[WC] AgAuH₆K₂ (space group I4/mmm) (remark: doubtful: it includes the strain energy of another functional's geometry): energy of mixing ΔE_mix (reference states: KAuH₃ and KAgH₃, both in space group I4/mmm) = -24.38 meV per atom